Calculated properties

tetragonal CoNiCu (P4mm) | GGA-PBEsol (remark: without LO-TO splitting) | top zone-centre optical mode 296 1/cm
cubic CaMgAgGa (F-43m) | PET-OMAD-S (machine-learned potential) (remark: without LO-TO splitting) | top zone-centre optical mode 218 1/cm
orthorhombic WPt2Ge3 (Pmc21) | GGA-PBEsol (remark: without LO-TO splitting) | top zone-centre optical mode 267 1/cm
rhombohedral LaIr2PdAl4 (R-3m) | GGA-PBEsol (remark: without LO-TO splitting) | top zone-centre optical mode 342 1/cm
Mo5Se8Te2 (Cm) | PET-MAD-S 1.6+D3(BJ) (machine-learned potential) (remark: without LO-TO splitting) | top zone-centre optical mode 347 1/cm
orthorhombic Ta2Ni5 (Ibam) | GGA-PBEsol (remark: without LO-TO splitting) | top zone-centre optical mode 302 1/cm
Mg4In4Sn (I4/mmm) | MACE-MPA-0 (machine-learned potential) (remark: without LO-TO splitting) | top zone-centre optical mode 194 1/cm
monoclinic Hf2PtGa2 (C2/m) | GGA-PBEsol (remark: without LO-TO splitting) | top zone-centre optical mode 248 1/cm
YPd2Sb (P63/mmc) | GGA-PBEsol (remark: without LO-TO splitting) | top zone-centre optical mode 175 1/cm
rhombohedral Y4Ag2ZnAl (R-3m) | GGA-PBEsol (remark: without LO-TO splitting) | top zone-centre optical mode 235 1/cm
BaAg2Al2 (P4/nmm) | GGA-PBEsol (remark: without LO-TO splitting) | top zone-centre optical mode 241 1/cm
V8Ni (I4/mmm) | r²SCAN (remark: without LO-TO splitting) | top zone-centre optical mode 314 1/cm